the gas-phase dissociation AsH2(OSiMe3) → AsH(OSiMe3) + H by r2SCAN-D4//ωB97X-D3(BJ) (remark: not checked against measurements) => bond dissociation energy at 0 K 2.83 eV
loss of AsH3 from AlCl3(AsH3) to give AlCl3 in the gas phase by ωB97M-V//ωB97X-D3(BJ) (remark: not checked against measurements) => bond dissociation energy at 0 K 0.60 eV
the gas-phase dissociation AsH(NMe2) → AsH + NMe2 by r2SCAN-D4//ωB97X-D3(BJ) (remark: not checked against measurements) => bond dissociation energy at 0 K 2.22 eV
unimolecular decomposition of WCl2(g) to WCl(g) and Cl(g) by ωB97M-V//ωB97X-D3(BJ) (remark: not checked against measurements; a ground state's spin is unsure) => bond dissociation energy at 0 K 4.56 eV
gas-phase dissociation AcOEt → OAc + C2H5, parent molecule: ethyl acetate by PBE0-D3(BJ)//ωB97X-D3(BJ) (remark: not checked against measurements) => bond dissociation energy at 0 K 3.56 eV
the gas-phase dissociation NH2OH → HONH + H, parent molecule: hydroxylamine by PBE0-D3(BJ)//ωB97X-D3(BJ) (remark: not checked against measurements) => bond dissociation energy at 0 K 3.41 eV
the gas-phase dissociation SiMe(NC4H8) → Si(NC4H8) + CH3, ligand: pyrrolidino by B2GP-PLYP-D3(BJ)//ωB97X-D3(BJ) (remark: not checked against measurements) => bond dissociation energy at 0 K 3.00 eV
gas-phase dissociation SiF4(NHMe2) → SiF4 + HNMe2 by B2GP-PLYP-D3(BJ)//ωB97X-D3(BJ) (remark: not checked against measurements) => bond dissociation energy at 0 K 0.50 eV
the gas-phase dissociation SiOClBr → SiOBr + Cl by B2GP-PLYP-D3(BJ)//ωB97X-D3(BJ) (remark: not checked against measurements) => bond dissociation energy at 0 K 4.18 eV
gas-phase dissociation AcOtBu → CH3C(O)OC(CH3)2 + CH3, parent molecule: tert-butyl acetate by B2GP-PLYP-D3(BJ)//ωB97X-D3(BJ) (remark: not checked against measurements) => bond dissociation energy at 0 K 3.63 eV
the gas-phase dissociation ZnHI → ZnH + I by B2GP-PLYP-D3(BJ)//ωB97X-D3(BJ) (remark: not checked against measurements) => bond dissociation energy at 0 K 3.39 eV
loss of NH2 from Hf(NH2)2 to give Hf(NH2) in the gas phase by ωB97M-V//ωB97X-D3(BJ) (remark: not checked against measurements; the spin-orbit correction may lower a closed shell slightly too much) => bond dissociation energy at 0 K 4.42 eV
gas-phase dissociation SnMe3(NMe2) → SnMe2(NMe2) + CH3 by ωB97M-V//ωB97X-D3(BJ) (remark: not checked against measurements) => bond dissociation energy at 0 K 2.83 eV
unimolecular decomposition of GeCl2(OH2)(g) to GeCl(OH2)(g) and Cl(g) by PBE0-D3(BJ)//ωB97X-D3(BJ) (remark: not checked against measurements) => bond dissociation energy at 0 K 4.17 eV
gas-phase dissociation MoOCl(OtBu) → MoCl(OtBu) + O by r2SCAN-D4//ωB97X-D3(BJ) (remark: not checked against measurements) => bond dissociation energy at 0 K 6.85 eV
the gas-phase dissociation Co(OAc) → Co + OAc by B2GP-PLYP-D3(BJ)//ωB97X-D3(BJ) (remark: not checked against measurements; spin-contaminated; an electronic state is unsure) => bond dissociation energy at 0 K 3.30 eV